Calculated properties

| crystal | space group | functional | calculated Eg^SOC [eV] |
|---|---|---|---|
| AuZn15 | P-6m2 | r2SCAN meta-GGA | 0.00 |